First-principles data

With r²SCAN, we obtain for Cr2MnAl in P4mm, No. 99 an electronic density of states at the Fermi level N(EF) of 0.58 per eV per atom.